DFT results

monoclinic ZnGaInO₄ (P2/m), Li-Si pair (LiZn–SiGa), Ga and Zn ordered in rows, charge +1, spin 1/2, about C1 symmetry, nucleus: O with 1 Ga at 1.92 Å, 1 Li at 2.02 Å and 1 Zn at 2.03 Å, with the most spin; hybrid DFT (HSE06); isotropic ¹⁷O hyperfine coupling a -50.8 MHz; axial ¹⁷O hyperfine coupling b (A∥ = a + 2b) -128 MHz; quadrupole coupling eQVzz/h of ¹⁷O -13.8 MHz; field-gradient asymmetry η 0.33; net spin on the atom (in its Voronoi cell) 0.850 electrons; net s spin on the atom (in its PAW sphere) 0.013 electrons
quartz (SiO₂) (P3₂21), As-C pair (AsSi–CSi), charge 0, spin 1/2, about C1 symmetry, nucleus: O with 1 C at 1.39 Å and 1 Si at 1.66 Å, 3.94 Å from the atom with the most spin; DD-PBE0 on HSE06 geometries (remark: this charge is never the stable one); isotropic ¹⁷O hyperfine coupling a -4.59 MHz; axial ¹⁷O hyperfine coupling b (A∥ = a + 2b) -5.85 MHz; quadrupole coupling eQVzz/h of ¹⁷O -10.1 MHz; net spin on the atom (in its Voronoi cell) 0.030 electrons
m-HfO₂, W dopant on a Hf site (WHf), charge 0, spin 1, about C1 symmetry, nucleus: O with 1 W at 2.13 Å and 3 Hf at 2.14 to 2.25 Å, 2.13 Å from the atom with the most spin; r2SCAN on HSE06 geometries (remark: in a test radical the isotropic part was over 25% off the all-electron value); isotropic ¹⁷O hyperfine coupling a -3.51 MHz; axial ¹⁷O hyperfine coupling b (A∥ = a + 2b) -2.55 MHz
MgO (Fm-3m), vacancy of Mg next to interstitial H, charge 0, spin 1/2, about C4v symmetry, nucleus: O with 5 Mg at 2.14 to 2.23 Å, with the most spin; DD-PBE0 on HSE06 geometries (remark: HSE06, which gave the structure, may spread the hole too far); isotropic ¹⁷O hyperfine coupling a -52.2 MHz; axial ¹⁷O hyperfine coupling b (A∥ = a + 2b) -124 MHz; quadrupole coupling eQVzz/h of ¹⁷O -15.9 MHz; net spin on the atom (in its Voronoi cell) 0.843 electrons
alpha-Al₂O₃, C-vacancy pair (CAl–VAl), charge +2, spin 2, about C1 symmetry, nucleus: O with 3 Al at 1.87 to 1.94 Å, 5.07 Å from the atom with the most spin, mean of 2 alike; PBEsol on HSE06 geometries (remark: the ground state is unsure); isotropic ¹⁷O hyperfine coupling a -6.10 MHz; axial ¹⁷O hyperfine coupling b (A∥ = a + 2b) -22.0 MHz; quadrupole coupling eQVzz/h of ¹⁷O -8.47 MHz; net spin on the atom (in its Voronoi cell) 0.574 electrons
rutile TiO₂, O-site vacancy (VO), charge +1, spin 1/2, about Cs symmetry, nucleus: O with 3 Ti at 1.75 to 2.03 Å, 2.03 Å from the atom with the most spin; hybrid DFT (HSE06) (remark: the defect's images may have set the spin's place; its structure isn't quite that of the measured centre); isotropic ¹⁷O hyperfine coupling a 6.15 MHz; axial ¹⁷O hyperfine coupling b (A∥ = a + 2b) -2.41 MHz; quadrupole coupling eQVzz/h of ¹⁷O 1.37 MHz; field-gradient asymmetry η 0.57; net spin on the atom (in its Voronoi cell) 0.013 electrons; net s spin on the atom (in its PAW sphere) -0.001 electrons
zircon-type HfSiO₄, vacancy-vacancy pair (VO–VO), charge -3, spin 1/2, about C1 symmetry, nucleus: O with 1 Si at 1.63 Å and 2 Hf at 2.11 to 2.19 Å, 2.19 Å from the atom with the most spin; r2SCAN on HSE06 geometries (remark: in a test radical the isotropic part was over 25% off the all-electron value); isotropic ¹⁷O hyperfine coupling a -9.49 MHz; axial ¹⁷O hyperfine coupling b (A∥ = a + 2b) -1.97 MHz
monoclinic Ga₂O₃, Ga-site vacancy (VGa), charge 0, spin 1/2, on the Ga site with 4 O at a mean 1.84 Å, about C1 symmetry, nucleus: O with 3 Ga at 1.84 to 1.92 Å, 2.56 Å from the atom with the most spin; DD-PBE0 on HSE06 geometries (remark: this charge is never the stable one); isotropic ¹⁷O hyperfine coupling a -4.85 MHz; axial ¹⁷O hyperfine coupling b (A∥ = a + 2b) -2.68 MHz; quadrupole coupling eQVzz/h of ¹⁷O 6.90 MHz; net spin on the atom (in its Voronoi cell) 0.013 electrons